Al<sub>7</sub>P<sub>4</sub>Sb<sub>3</sub> (R3m); AM05 (remark: doubtful: it includes the strain energy of another functional's geometry); formation energy per atom -0.26 eV atom⁻¹
CaZrP<sub>2</sub> (R-3m); DFT (PBEsol); atomic volume 20.5 Å³/atom
HfV<sub>2</sub>CN<sub>2</sub> (I4mm); r²SCAN+D3(BJ)+SOC; atomic volume 9.9 Å³/atom
Hf<sub>3</sub>TiO<sub>8</sub> (Immm); DFT (r2SCAN); theoretical E<sub>g</sub>^dir 3.039 eV
Ag<sub>2</sub>ZnPbTe<sub>4</sub> (I-42m), at p = 3 GPa; MACE-MPA-0 (machine-learned potential); lowest zone-centre optic mode frequency (negative when imaginary) 16.03 cm^-1
Na<sub>2</sub>CdSnS<sub>4</sub> (I-4); DFT (PBEsol); theoretical E<sub>gap</sub> 1.89 eV
Cs<sub>2</sub>Na<sub>2</sub>SeTe (P4mm); PET-OMAD-S (machine-learned potential); formation energy per atom -1.06 eV atom⁻¹
ScAuAg (I4mm), -1% uniaxial strain along [110]; r²SCAN+SOC; atomic volume 18.2 Å³/atom
SrPdSi3 (I4mm); AM05; density of states within about 0.2 eV of the Fermi energy 0.323 states/eV per atom
B20 MnSi; DFT (r2SCAN); lowest zone-centre optic mode frequency (negative when imaginary) 193.4 cm^-1
SrH2PbO2Cl2 (Cm); hybrid DFT (HSE06); maximum phonon frequency at Γ (simulation cell) 3827 cm^-1
K<sub>3</sub>WS<sub>4</sub> (I-43m); PET-MAD-S 1.6 (machine-learned potential); formation energy per atom -1.16 eV atom⁻¹
HgZn4TeS4 (P1); DFT (PBEsol); m<sub>e</sub>* 0.12 m_e
trigonal BaSi<sub>2</sub>, under biaxial strain of +0.75% in the (10-10) plane; DFT (r2SCAN); lowest zone-centre optic mode frequency (negative when imaginary) 135.2 cm^-1
Mg<sub>5</sub>CdTe<sub>6</sub> (P31m); GW (G0W0@PBEsol); theoretical E<sub>gap</sub> 3.18 eV
Cu<sub>7</sub>Si (Fm-3m), +1% uniaxial strain parallel to [110]; DFT (r2SCAN); atomic volume 11.5 Å³/atom